gas-phase reaction Ti(NMe2)3(NEt2) → Ti(NMe2)2(NEt2) + NMe2 by PBE0-D3(BJ) -> Ti-N bond distance to the departing ligand in the reactant complex 1.907 Å, total Wiberg-Mayer bond order to the leaving ligand 0.94, relaxed force constant of the bond that breaks 294 N/m, Σq_Bader over the atoms of the leaving ligand, reactant state -0.54 e, De to unrelaxed fragments 358 kJ/mol